{"compound": "amorphous-phase ZrF4", "system": "reaction Zr* + 4 F* + 2 CH4(g) → Zr vacancy + ZrF2(CH3)2(g) + 2 HF(g) at a top Zr atom (originally bonded to 6 F), 1.39 nm² surface cell", "method": "ωB97M-V//r2SCAN+rVV10", "remark": "r2SCAN+rVV10 missed its lab check on which materials etch; one site of one small amorphous model", "energy change of the overall reaction per etched atom [eV]": 7.74}